{"compound": "ZrGeO₄", "space_group": "No. 141", "method": "AM05", "calculated band gap [eV]": 4.37}
{"compound": "Al₃In₃Se₂Te₄", "space_group": "No. 8", "method": "HSE06+D3", "calculated band gap [eV]": 1.92}